Calculations on intermetallic La<sub>6</sub>Cu<sub>5</sub>Al [Cmmm, orthorhombic] with DFT (r2SCAN) yield an ω<sub>p</sub> of 3.55 eV, a Fermi-surface rms average of v<sub>F</sub> of 3.99 ×10⁵ m/s, a ρλ of 16.9 ×10⁻¹⁶ Ω m², a minimum plasma frequency of 3.48 eV, a Drude plasma energy (maximum over directions) of 3.67 eV and a ρ × λ (best axis) of 16.2 ×10⁻¹⁶ Ω m².
With r²SCAN+rVV10, we obtain for the gold indium telluride AuIn<sub>2</sub>Te [R-3m, rhombohedral] an ω<sub>p</sub> of 6.07 eV, a Fermi-surface rms average of v<sub>F</sub> of 9.68 ×10⁵ m/s, a ρλ of 13.8 ×10⁻¹⁶ Ω m², a minimum plasma frequency of 5.79 eV, a Drude plasma energy (maximum over directions) of 6.20 eV and a ρ × λ (best axis) of 13.4 ×10⁻¹⁶ Ω m².